First-principles data

Within PBEsol+DMFT, cubic MnIr3Ga4 (Im-3m, no. 229) (remark: not the ground state) is found to have a maximum long-time d-shell magnetic moment in the paramagnetic phase of 1.663 Bohr magnetons, a maximum equal-time d-shell moment of 2.480 Bohr magnetons and a ratio of the quasiparticle effective mass to the band mass of 2.181.